Compound; Case; Theory; Remark; Result
bare Mo(110) surface; "reaction MoCp2H2 → MoH(C5H5)2* + H* (MoCp2H2 = bis(cyclopentadienyl)dihydridomolybdenum) at a full inhibitor layer of (dimethylamino)trimethylsilane (bound by SiMe3(NMe2) → SiC5H14N* + ½ H2; 2.0 per nm²), 1.54 nm² periodic slab model"; r²SCAN+rVV10; the inhibitors move aside, over an unknown barrier; "shorter reacting Mo-H distance at the transition state 1.85 Å; longer reacting Mo-H distance at the transition state 2.42 Å"
bare W(110) surface; "reaction MoCp2H2 → MoH(C5H5)2* + H* (MoCp2H2 = bis(cyclopentadienyl)dihydridomolybdenum) at a full inhibitor layer of butanethiol (bound by BuSH → C4H9* + S* + ½ H2; 2.7 per nm²), less one molecule per cell,, 1.48 nm² periodic slab model"; r²SCAN+rVV10; the inhibitors move aside, over an unknown barrier; "transition-state Mo–H distance (reacting atoms) 2.18 Å; transition-state H–W distance (reacting atoms) 1.83 Å"